DFT results

Calculations on an O atom (bonded to 1 In, 1 Ga and 1 Zn; 2.83 Å from the defect) at an O vacancy (charge 0; the missing O was bonded to 2 In, 1 Ga and 1 Zn; nearest metals In at 1.8 Å, In at 1.9 Å, Ga at 2.2 Å, Zn at 2.5 Å and Ga at 3.6 Å) in non-crystalline In–Ga–Zn oxide with [In]:[Ga]:[Zn] = 1:3:2 with HSE06 on r2SCAN geometries (remark: such values missed their lab check; a learned potential made the glass) yield a ¹⁷O quadrupole coupling C_Q (eQV_zz/h) of 4.90 MHz.